Calculated properties

1. InRhLa [No. 157], neutral In vacancy defect, 27-atom cell, from the pure elements: hybrid DFT (HSE06) (remark: doubtful: it includes the strain energy of another functional's geometry) formation energy 1.95 eV
2. O3-sodium titanium disulfide, neutral H interstitial, 28-atom cell, from the pure elements: DFT (r2SCAN) formation energy 1.13 eV
3. PdRbCsS<sub>2</sub> [No. 44], neutral Pd vacancy defect, 35-atom cell, from the pure elements: DFT (r2SCAN) formation energy 2.80 eV
4. FeMo<sub>4</sub>Ta<sub>5</sub> [No. 123], neutral Fe vacancy defect, 40-atom cell, from the pure elements: DFT-PBEsol formation energy 2.37 eV
5. ordered VPtS<sub>0.5</sub>Se<sub>3.5</sub> [No. 6], neutral Se vacancy defect (site 6 of 7), 24-atom cell, from the pure elements: r2SCAN+D3(BJ) formation energy 1.33 eV
6. CuPt<sub>8</sub>Y<sub>3</sub> [No. 1], neutral Pt vacancy defect (site 4 of 4), 36-atom cell, from the pure elements: DFT-PBEsol formation energy 2.10 eV
7. Cd<sub>2</sub>PbSTe<sub>2</sub> [No. 156], neutral Pb vacancy defect, 24-atom cell, from the pure elements: PET-OMat-S (machine-learned potential) formation energy 2.09 eV
8. TiNbCAs [P63mc], neutral As interstitial, 32-atom cell, from the pure elements: DFT-PBEsol formation energy 5.72 eV
9. Co8Ni [I4/mmm], neutral Ni-on-Co antisite (next to 10 Co and 2 Ni), 27-atom cell, Co-rich: DFT-PBEsol formation energy -0.23 eV
10. Ni<sub>9</sub>TaSi<sub>2</sub> [No. 123], neutral Ta vacancy defect, 48-atom cell, from the pure elements: DFT-PBEsol formation energy 2.63 eV
11. ordered In<sub>0.2</sub>Ga<sub>0.2</sub>Al<sub>0.6</sub>P [No. 8], neutral P vacancy defect (site 3 of 5), 30-atom cell, from the pure elements: hybrid DFT (HSE06) (remark: doubtful: it includes the strain energy of another functional's geometry) formation energy 4.80 eV
12. Co4Al3Ge [Pmmm], neutral Co vacancy (next to 6 Al, 6 Co and 2 Ge), 32-atom cell, from the pure elements: DFT (r2SCAN) (remark: doubtful) formation energy 0.70 eV